Li2PdI6 (P-31m, No. 162), 2D sheet, 1 layer; rev-vdW-DF2; calculated Eg: 0.86 eV
ordered ZrIBr0.5Cl0.5 (P1, No. 1); HSE06+D3(BJ); hole conductivity effective mass (directional harmonic mean): 0.947 m_e; mixing energy relative to ZrICl and ZrIBr in the Cm structure: 2.349 meV atom⁻¹
Y2SSe2 (010) surface (Immm, No. 71), 5.6 Å film; LDA; electron affinity χ: 4.30 eV
La2OSe2 (100) surface (Cmc21, No. 36), 6.2 Å film; HISS+SOC; calculated minimum direct band gap: 2.729 eV
YSc2Al (P4/mmm, No. 123), neutral Al(Sc) defect, 32-atom cell, from the pure elements; BEEF-vdW; ΔEf: -0.44 eV
Mn3Ge (I4/mmm, No. 139); PBEsol; DOS within ~0.4 eV of EF: 0.709 states/eV per atom; spin polarization near the Fermi level: -37.06 %; largest on-site spin moment: 2.639 μ_B [measured: ordered moment 1.9 μB (D0_22, for Mn, 298 K, composition Mn3.4Ge, site II)]
NbCo (Pmma, No. 51); r2SCAN; DOS within ~0.4 eV of EF: 1.006 states/eV per atom
ordered In0.25Al0.75P0.5Sb0.5 (11-20) surface (R3m, No. 160), 10.5 Å film; r2SCAN; electron affinity χ: 4.24 eV
Pt4Cu5Ge (P-1), neutral Pt vacancy (next to 7 Cu, 2 Ge and 3 Pt), 30-atom cell; r2SCAN; average outward displacement of the defect's nearest neighbors: -0.053 Å; max. displacement of host atoms: 0.134 Å
ordered CdS0.6Te0.4 (100) surface (Imm2, No. 44), 4.3 Å film; HISS (remark: doubtful: it includes the strain energy of another functional's geometry); E_surf: 0.27 J m-2
PrTiGe (P4/nmm, No. 129); mBEEF; DOS within ~0.2 eV of EF: 1.118 states/eV per atom; spin polarization near the Fermi level: 59.57 %; largest on-site spin moment: 2.365 μ_B
NbW3SSe7 (Pm); rMS-RPBEl; DOS within ~0.4 eV of EF: 0.342 states/eV per atom